Calculated properties

theta-aluminum(III) oxide, hafnium–silicon complex (Hf_Al–Si_Al), charge +1, spin 1/2, on the Al site with 4 O at a mean 1.77 Å and the Al site with 6 O at a mean 1.93 Å, about Cs symmetry, nucleus: O with 2 Al at 1.76 to 1.81 Å and 1 Hf at 2.04 Å, 2.04 Å from the atom with the most spin, mean of 2 alike
functional: HSE06
remark: this charge is never the stable one
isotropic ¹⁷O hyperfine constant A_iso: -27.4 MHz
axial component of the ¹⁷O hyperfine tensor, (A∥ − A_iso)/2: -8.23 MHz
nuclear quadrupole coupling constant of ¹⁷O: -1.38 MHz
quadrupole asymmetry parameter: 0.37
spin density integrated over the atom's Voronoi cell: 0.077 electrons
atomic s spin population ρs (PAW sphere): 0.003 electrons

monoclinic hafnium(IV) oxide (space group P2₁/c), magnesium–zirconium complex (Mg_Hf–Zr_Hf), charge -1, spin 1/2, about C1 symmetry, nucleus: O with 3 Hf at 2.03 to 2.16 Å, 2.82 Å from the atom with the most spin
functional: DD-PBE0 on HSE06 geometries
remark: this charge is never the stable one
isotropic ¹⁷O hyperfine constant A_iso: -6.15 MHz
axial component of the ¹⁷O hyperfine tensor, (A∥ − A_iso)/2: -6.82 MHz
nuclear quadrupole coupling constant of ¹⁷O: -1.04 MHz
spin density integrated over the atom's Voronoi cell: 0.038 electrons

monoclinic ZrO2 (space group P21/c), Hf on Zr's site next to N on O's site, charge 0, spin 1/2, on the O site with 3 Zr at a mean 2.09 Å, about C1 symmetry, nucleus: O with 3 Zr at 2.04 to 2.17 Å, 2.79 Å from the atom with the most spin
functional: DD-PBE0 on HSE06 geometries
remark: this charge is never the stable one
isotropic ¹⁷O hyperfine constant A_iso: -11.1 MHz
axial component of the ¹⁷O hyperfine tensor, (A∥ − A_iso)/2: -5.82 MHz
spin density integrated over the atom's Voronoi cell: 0.034 electrons

monoclinic gallium sesquioxide, beryllium–fluorine complex (Be_Ga–F_O), charge +1, spin 1/2, on the Ga site with 4 O at a mean 1.84 Å and the O site with 3 Ga at a mean 1.91 Å, about C1 symmetry, nucleus: O with 3 Ga at 1.87 to 1.99 Å, 2.43 Å from the atom with the most spin
functional: DD-PBE0 on HSE06 geometries
isotropic ¹⁷O hyperfine constant A_iso: -46.5 MHz
axial component of the ¹⁷O hyperfine tensor, (A∥ − A_iso)/2: -33.8 MHz
nuclear quadrupole coupling constant of ¹⁷O: 1.90 MHz
spin density integrated over the atom's Voronoi cell: 0.197 electrons

ordered Hf₀.₅Zr₀.₅O₂ (space group Pc), magnesium–titanium complex (Mg_Hf–Ti_Hf), polar orthorhombic phase, Hf and Zr in alternate (001) planes, charge -1, spin 1/2, about C1 symmetry, nucleus: O with 2 Zr at 2.04 to 2.15 Å and 1 Hf at 2.15 Å, 2.81 Å from the atom with the most spin
functional: DD-PBE0 on HSE06 geometries
remark: this charge is never the stable one
isotropic ¹⁷O hyperfine constant A_iso: -4.82 MHz
axial component of the ¹⁷O hyperfine tensor, (A∥ − A_iso)/2: -4.35 MHz
nuclear quadrupole coupling constant of ¹⁷O: 2.14 MHz
spin density integrated over the atom's Voronoi cell: 0.023 electrons